HSE12s gives SrCuAlN (space group P4/nmm) (remark: doubtful) an average DOS within approximately ±0.4 eV of the Fermi level of 0.226 states/eV per atom.
PBEsol predicts that WB2 (space group R-3m) has an average DOS within approximately ±0.4 eV of the Fermi level of 0.275 states/eV per atom.